First-principles data

Task: estimate the PET-OMat-S+D3(BJ) (machine-learned potential) result for ScSbO4 (space group Cmmm, no. 65) (remark: without LO-TO splitting).
Answer: highest zone-center phonon frequency 749 cm-1

Task: estimate the r²SCAN result for Cd2Mg2STe3 (space group Cm, no. 8) (remark: without LO-TO splitting).
Answer: highest zone-center phonon frequency 281 cm-1

Q: What does r²SCAN give for CoRhMnSi (space group F-43m, no. 216) (remark: without LO-TO splitting)?
A: The highest zone-center phonon frequency is 286 cm-1.

Q: What does PBEsol give for GaCoBa2 (space group R3m, no. 160) (ε = +1% along [11-20], all other strain components zero) (remark: without LO-TO splitting)?
A: The highest zone-center phonon frequency is 195 cm-1.

Task: estimate the PBEsol result for Ag3PSe4 (space group Pmn21) (remark: without LO-TO splitting).
Answer: highest zone-center phonon frequency 406 cm-1

Task: estimate the GFN1-xTB (tight binding) result for WSe3 (tungsten triselenide) (space group Pm-3m, no. 221) (+0.8% isotropic strain within the (001) plane) (remark: without LO-TO splitting).
Answer: highest zone-center phonon frequency 270 cm-1

Q: What does MACE-MPA-0 (machine-learned potential) give for Ba2AuAs (space group R3m) (remark: without LO-TO splitting)?
A: The highest zone-center phonon frequency is 120 cm-1.

Task: estimate the PET-MAD-S 1.6 (machine-learned potential) result for Al4CuAg2Ir (space group P3m1, no. 156) (ε = +1.6% along [11-20], all other strain components zero) (remark: without LO-TO splitting).
Answer: highest zone-center phonon frequency 359 cm-1

Task: estimate the MACE-MPA-0 (machine-learned potential) result for AlGa5N4Sb2 (space group Pmm2, no. 25) (remark: without LO-TO splitting).
Answer: highest zone-center phonon frequency 557 cm-1

Task: estimate the PBEsol result for FeCaSrBaO5 (space group Imm2, no. 44) (at 8 GPa) (remark: without LO-TO splitting).
Answer: highest zone-center phonon frequency 684 cm-1

Task: estimate the r²SCAN+rVV10 result for Sn2MoS2Se4 (space group P-3m1) (remark: without LO-TO splitting).
Answer: highest zone-center phonon frequency 288 cm-1

Q: What does PET-OMat-S (machine-learned potential) give for Sc2AsTe (space group P63/mmc, no. 194) (remark: without LO-TO splitting)?
A: The highest zone-center phonon frequency is 252 cm-1.

Task: estimate the PET-OMat-S (machine-learned potential) result for ZrSi2 (space group Cmcm) (-1% biaxial strain in the (001) plane) (remark: without LO-TO splitting).
Answer: highest zone-center phonon frequency 425 cm-1

Q: What does PET-OMat-S (machine-learned potential) give for VRbBr6 (space group C2/m, no. 12) (remark: without LO-TO splitting)?
A: The highest zone-center phonon frequency is 239 cm-1.

Task: estimate the MACE-MPA-0 (machine-learned potential) result for ZrRh2Li (space group P4/mmm) (+2.4% shear strain between [110] and [001]) (remark: without LO-TO splitting).
Answer: highest zone-center phonon frequency 415 cm-1

Task: estimate the PBEsol result for InCuAuHf (space group F-43m, no. 216) (remark: without LO-TO splitting).
Answer: highest zone-center phonon frequency 143 cm-1

Task: estimate the PBEsol result for SrRuO3 (space group I4/mcm) (+1% uniaxial strain along [001]) (remark: without LO-TO splitting).
Answer: highest zone-center phonon frequency 660 cm-1

Q: What does PBEsol give for CdPb4S5 (space group R-3m, no. 166) (remark: without LO-TO splitting)?
A: The highest zone-center phonon frequency is 240 cm-1.

Q: What does r²SCAN give for LiAuNb (space group Cmme, no. 67) (at 6 GPa) (remark: without LO-TO splitting)?
A: The highest zone-center phonon frequency is 454 cm-1.

Task: estimate the PBEsol result for Sn2PtNi (space group P-3m1, no. 164) (remark: without LO-TO splitting).
Answer: highest zone-center phonon frequency 242 cm-1

Q: What does HSE06 give for Pb2La4Ca2ON (space group I4/mmm, no. 139) (remark: without LO-TO splitting)?
A: The highest zone-center phonon frequency is 339 cm-1.

Q: What does PBEsol give for NiZrTi (space group I4mm, no. 107) (remark: without LO-TO splitting)?
A: The highest zone-center phonon frequency is 265 cm-1.

Task: estimate the r²SCAN result for rhombohedral double perovskite TaBiBa2O6 (-2% isotropic strain within the (10-10) plane) (remark: without LO-TO splitting).
Answer: highest zone-center phonon frequency 787 cm-1

Task: estimate the r²SCAN result for PtCaSe6 (space group P-1, no. 2) (with the lattice vectors of BaPtSe6) (remark: without LO-TO splitting).
Answer: highest zone-center phonon frequency 257 cm-1